DFT results

[ωB97X-D3(BJ)] gas-phase protolysis ScCp3 + N2H4 → Sc(NH2NH)Cp2 + CpH: transition-state entropy at 298 K and 1 bar (relative to the separated reactants, singlet path, step 2 of 2) = -157.7 J/(mol K), zero-point contribution to the transition-state enthalpy (relative to the separated reactants, singlet path, step 2 of 2) = -11.4 kJ/mol